| Crystal | Symmetry | Case | Method | γ_surf [J m-2] |
|---|---|---|---|---|
| CLu₅Si₃ | P6₃/mcm | (21-32) surface | r²SCAN | 1.46 |